Q: What does r2SCAN meta-GGA give for ordered Sc0.25Ga0.5Al0.25N in Pm, no. 6 ([100], [010] shear strain component = +4.5%)?
A: The mean distance to the nearest neighbour is 1.930 Å, the shortest distance from Sc to its first shell of neighbours is 2.024 Å and the longest distance from Sc to its first shell of neighbours is 2.141 Å.

Task: estimate the rMS-RPBEl result for Cr2Hf3C4N in R3m, no. 160 (remark: doubtful: the result may owe much to the strain of another method's geometry).
Answer: magnetic moment 0.39 μB/atom

Task: estimate the PET-OMat-S (machine-learned potential) result for In3Rh in P42/mnm, no. 136 (at p = 6 GPa).
Answer: volume 21.5 Å³/atom

Task: estimate the PBEsol+DMFT result for VAuTe2 in R-3m, no. 166 (at p = 15 GPa).
Answer: largest lasting moment of a d shell in the paramagnet 0.359 μB, largest instantaneous moment of a d shell 1.998 μB and mass enhancement of the quasiparticles 1.372

Task: estimate the r2SCAN meta-GGA result for AlAgGeO4 in I-4, no. 82 (ordered, space group I-4, 33% unlike pairs).
Answer: electron effective mass 0.53 m_e

Q: What does HSE06 hybrid DFT give for MoZn2O4 in C2/c, no. 15 ([010] axis strained uniaxially by +1.2%)?
A: The calculated band gap is 1.14 eV.

Q: What does DFT (PBEsol) give for MoPt5Cu4 in P4/mmm (+2% biaxial strain in the (001) plane)?
A: The volume is 13.7 Å³/atom.

Task: estimate the MACE-MPA-0 (machine-learned potential) result for Co4PdNi in Amm2.
Answer: shear modulus (Hill average) 83.47 GPa, Young's modulus (Hill average) 218.4 GPa, Poisson's ratio (Hill average) 0.308, longitudinal speed of sound in a polycrystal 5.659 km/s, transverse speed of sound in a polycrystal 2.978 km/s and elastic Debye temperature 435.6 K